Computed values

crystal & space group & method & energy relative to the composition-weighted average of SiO2 and SnO2 in their P3121 forms [meV per atom] \\
\hline
SnSi2O6 & C2 & MACE-MPA-0+D3(BJ) (machine-learned potential) & 4.905 \\